| compound | symmetry | functional | magnetic moment [μB/atom] |
|---|---|---|---|
| Cu2 Ge1 S1 Se2 | No. 36 | HSE06+D3 | 0.0 |